Simulation summary

* Mg5Ag6Ge in Immm: r2SCAN width of hyperbolic range 0.00 eV, mean interband ε2 from 800 to 2500 nm 43
* NiMgBi2O6 in P21/c: HSE06 sizes of the largest moments within atomic spheres (Ni) 1.70 μB, sizes of the largest moments within atomic spheres (O) 0.14 μB
* RbRhS2O8 in C2/m: HSE06 computed band gap 3.44 eV
* RaHfP2O8 in C2/m: HSE06 computed least direct gap 6.80 eV, computed band gap with spin-orbit coupling 6.73 eV, computed least direct gap with spin-orbit coupling 6.78 eV
* Na3AuGe4 in Pmmn: r2SCAN mean Bader basin volume (Na) 10.6 Å³, mean Bader basin volume (Au) 31.4 Å³, mean Bader basin volume (Ge) 31.4 Å³
* Ca2IrPtSn4 in Amm2: r2SCAN nearest neighbours (Ir–Sn) 2.74 Å, nearest neighbours (Pt–Sn) 2.78 Å, nearest neighbours (Ca–Ir) 3.04 Å, nearest neighbours (Ca–Pt) 3.04 Å
* ZnFe14Mn in Cmmm: r2SCAN states at the Fermi level per eV per atom of its element (Mn 3d) 0.87, states at the Fermi level per eV per atom of its element (Fe 3d) 0.65, states at the Fermi level per eV per atom of its element (Zn 3d) 0.024
* Sn2PoSe6 in C2/m: HSE06 computed least direct gap 1.60 eV, computed band gap with spin-orbit coupling 0.89 eV, computed least direct gap with spin-orbit coupling 1.40 eV
* Ga2Au6Mn in C2/c: r2SCAN states at the Fermi level 0.30 per eV per atom
* Cu2Li2Br5 in P-1: r2SCAN+rVV10 electron mass (at 10° from [101]) 2.0 m_e, electron mass (at 29° from [11−1]) 6.6 m_e, electron mass (at 6° from [1−10]) 18 m_e
* MnBr2·2H2O in C2/m: r2SCAN+U+rVV10 field gradient Vzz (Mn) -4.63 ×10²¹ V/m², field gradient's asymmetry (Mn) 0.09, quadrupole coupling size (Mn) 37.0 MHz, highest NQR line (Mn) 11.1 MHz, field gradient Vzz (O) -16.0 ×10²¹ V/m², field gradient's asymmetry (O) 0.60
* TiLi2Na2S4 in I-42m: r2SCAN + SOC valence spin splitting 5 meV, conduction spin splitting 0.00 meV
* BaNi2P3 in Cmcm: r2SCAN states at the Fermi level 0.30 per eV per atom
* CuGa3As2Se2 in P-4m2: r2SCAN shifted to the HSE06 gap computed onset above band gap 0.04 eV, onset of direct absorption at 10 per μm 2.08 eV, direct absorption at 589 nm 10 per μm, efficiency of an ideal solar cell 0.5 μm thick by direct absorption 29.2 %
* AlIr5Ta4 in Pmmm: r2SCAN unscreened plasma energy of free electrons 5.95 eV, least unscreened plasma energy over polarisations 3.28 eV, lowest plasmon 15.69 eV, sunlight absorbed by an opaque piece 40 %, daylight through a 10 nm film 20 %, width of hyperbolic range 0.00 eV
* WRhCr2O8 in Cmmm: r2SCAN+U net moment 0.00 μB per atom